DFT results

solid Mo(C12H21N2)2(NtBu)O (C12H21N2 has SMILES Cc1c(C(C)(C)C)n[n-]c1C(C)(C)C), molecular crystal, SG P-1, 4 f.u./primitive cell / rev-vdW-DF2 / average length of the Mo–O bonds: 1.721 Å / average length of the Mo–N bonds: 2.077 Å / minimum intermolecular C–H distance: 2.71 Å / minimum intermolecular O–H distance: 2.44 Å / shortest intermolecular C···C distance: 3.31 Å
Mo2(O2CCF3)4(cr), molecular crystal, space group P-1, Z = 1 in the primitive cell / rev-vdW-DF2 / average length of the Mo–O bonds: 2.097 Å / mean bridged Mo-Mo distance: 2.127 Å / shortest intermolecular O···O distance: 2.77 Å / shortest intermolecular F···F distance: 2.75 Å / minimum intermolecular F–C distance: 3.06 Å / minimum intermolecular Mo–O distance: 2.71 Å